We ran HSE06 hybrid DFT on a slab model of the (110) surface of ScPd (about 9 Å thick, with hafnium in place of the outermost scandium) and found that its D(E) averaged from about 0.2 eV below to about 0.2 eV above EF is 0.649 states/eV per atom.

We ran r2SCAN+D3(BJ) on a (001)-oriented surface of IrIn₂O₆ (Pnnm, no. 58) (8.7 Å thick layer) and found that its D(E) averaged from about 0.2 eV below to about 0.2 eV above EF is 0.495 states/eV per atom.

We ran r2SCAN meta-GGA on a (101)-oriented surface of Mg₂NbPd₃ (P4/mmm, no. 123) (14.1 Å thick layer) and found that its D(E) averaged from about 0.2 eV below to about 0.2 eV above EF is 0.512 states/eV per atom.

When the (001) surface of MoSi2 (Pnma) (4.2 Å film) is calculated with GGA-PBEsol, the D(E) averaged from about 0.2 eV below to about 0.2 eV above EF is 0.453 states/eV per atom.